Computed values

tetragonal V<sub>2</sub>MnCo<sub>9</sub> [#123], substitutional Fe impurity at the Co site (site 1 of 4), x_Fe = 11.1% by DFT-LDA -> density of states N(E) averaged over approximately E<sub>F</sub> ± 0.4 eV 1.245 states/eV per atom
orthorhombic Rh<sub>2</sub>B(010) surface [#62], 5.7 Å thick film by HISS+SOC -> calculated band gap E<sub>g</sub> 0.00 eV
La4Hf3 [I4/mmm] by HSE06 hybrid DFT -> density of states N(E) averaged over approximately E<sub>F</sub> ± 0.4 eV 1.049 states/eV per atom
monoclinic HgIn<sub>2</sub>PbI<sub>2</sub>Cl<sub>2</sub> [#8] by r2SCAN meta-GGA -> atomic volume 35.1 Å^3/atom